Formula, Symmetry, Case, Functional, Remark, Work function [eV], experiment
BaAl4, I4/mmm, "(100) surface, 6.8 Å film", PBEsol+D3(BJ), -, 3.68, -
CoV2Se4, C2/m, "(010) surface, 6.7 Å film", r2SCAN meta-GGA, -, 4.96, -
SnZrSe2S2, -, nanosheet, HSE06 hybrid DFT, doubtful, 6.14, -
diarsenic trisulfide (As2S3), -, "neutral arsenic vacancy defect (site 3 of 4) in a sheet, 20-atom cell", vdW-DF-cx, doubtful, 4.81, -
ReTiS4, -, "nanosheet, under -0.75% of biaxial strain in its plane", GGA-PBEsol, -, 5.79, -
WMg, #65, "(100) facet, 8.4 Å film", DFT-LDA, -, 3.25, -
Sn, Imma, "(100) surface, 5.8 Å film", GGA-PBE, -, 3.97, Sn (I41/amd): work function = 4.4 eV ((100) face)
MoW2Ta2, #107, "(110) facet, 9.1 Å film", GGA-PBE, -, 4.66, -
FeTaP, #62, "(001) facet, 3.4 Å film", GGA-PBEsol, doubtful, 4.08, -
InScN2, -, "(110)-oriented film, about 9 Å thick ({100} on the underlying cubic axes), with Y for the outermost Sc", vdW-DF2, doubtful, 3.39, -
B1 lanthanum monophosphide, -, "(001) facet, 12.0 Å film", GGA-PBE, -, 3.62, -
CrTiC2, #166, "(11-20) facet, 4.4 Å film", DFT-LDA, doubtful, 4.37, -
Ni2GeSi, #26, "(010) facet, 16.9 Å film", GGA-PBE, -, 4.38, -
AlPd2, #62, "(010) facet, 8.2 Å film", GGA-PBE, -, 4.60, -
rock-salt InP, Fm-3m, "(001) surface, 16.4 Å film", GGA-PBEsol, -, 4.67, "InP (zincblende, F-43m): work function = 4.65 eV"
FeB-type zirconium monogermanide, -, "(100) facet, 7.1 Å film", GGA-PBE, -, 2.79, -